First-principles data

a free-standing (001) film of 6 cation layers cut from monoclinic (P21/c) Hf0.5Zr0.5O2, Hf and Zr in alternate planes, 2×1 cell, bare, doped with 2 Nd for Hf and 1 O vacancy per 53 Å² cell, dopants in the middle layers by r2SCAN on r2SCAN+rVV10 geometries (remark: not checked against measurements) → Nd doping energy relative to hexagonal Nd$_2$O$_3$ as reactant and monoclinic HfO$_2$ as product 0.414 eV per Nd